{"formula": "tetragonal O5 Pa1 Sb1 Th2(001)", "sg": "P4/nmm", "xc": "r²SCAN+rVV10", "E_surf [J/m^2]": 0.75}
{"formula": "Sr in a 5 nm thick Ga₁₉In₁₇N₃₆ layer", "xc": "HSE06 with charge correction, with the valence edge from PBE+U shifted to HSE06", "trap energy E_T − E_V [eV]": 0.7970}
{"formula": "La2IrGe2", "sg": "C2/m", "xc": "r²SCAN+rVV10", "density [g/cm^3]": 8.72, "E_hull (compound itself excluded from the hull) [meV per atom]": 39, "cohesive energy (E_coh) [eV atom⁻¹]": 5.74, "DOS at the Fermi level [per eV per atom]": 0.51}
{"formula": "LiMgN", "sg": "Pnma", "xc": "r2SCAN", "heat of formation [eV atom⁻¹]": -0.78}
{"formula": "triclinic sodium molybdenum oxide Na₄MoO₅", "sg": "P-1", "xc": "r2SCAN", "density [g/cm^3]": 3.74, "E_hull (compound itself excluded from the hull) [meV per atom]": -88, "cohesive energy (E_coh) [eV atom⁻¹]": 4.48}
{"formula": "hexagonal Cs-Ac-Ag-Au compound CsAc₂Ag₅Au", "sg": "P-6m2", "xc": "r2SCAN", "magnetic moment per atom [μ_B/atom]": 0.00}
{"formula": "monoclinic GaAlO₃", "sg": "C2/m", "xc": "r²SCAN+rVV10", "density [g/cm^3]": 4.92, "E_hull (compound itself excluded from the hull) [meV per atom]": 6, "cohesive energy (E_coh) [eV atom⁻¹]": 5.82}
{"formula": "Cu Σ5(210) with Y", "xc": "PBE", "interfacial work of separation [J/m^2]": 2.49, "ΔE_seg [eV per solute]": -1.82, "solute embrittlement potency (EP) [eV per solute]": -0.278, "ΔE_seg of the most weakly bound solute [eV]": -1.82}